DFT results

MgAl7 (R-3m); MEAM (force field); elastic tensor component C44 28.78 GPa
Hf3Zr2S10 (C2/m), sheet, 1 layer; SevenNet-l3i5+D3(BJ) (machine-learned potential); formation energy -1.58 eV/atom
Hf2TiN3 (Immm); optB88-vdW (remark: doubtful: it includes the strain energy of another functional's geometry); mixing energy relative to HfN and TiN in the Fm-3m structure 13.17 meV atom⁻¹
Be3CS (P3m1), neutral Be vacancy defect (6-fold site), under -1.2% of biaxial strain in the (0001) plane (on the ordered crystal's own axes), 35-atom cell, from the pure elements; revPBE+D3(BJ) (remark: doubtful: it includes the strain energy of another functional's geometry); formation energy E_f 2.24 eV
MoSi4C5 (P3m1), N-for-C substitution (site 5 of 5), 20% N; DFT-LDA; electronic density of states near the Fermi level (within about 0.4 eV) 0.311 states/eV per atom
Ga4PAs2Sb (Cm); DFT (PBE); calculated VBM–CBM gap 0.00 eV
Ba3In2O6 (I4/mmm); rSCAN (remark: doubtful: it includes the strain energy of another functional's geometry); formation energy -2.45 eV/atom
Re3N(11-20) slab (P-6m2), 4.2 Å film; r2SCAN meta-GGA; surface energy σ 3.82 J/m2